We ran PBE with harmonic solubility and trapping on H in W with 10 ppm vacancies at 480 °C and found that its log10 of the apparent Sieverts constant in mol m⁻³ Pa^(−1/2) is -2.88.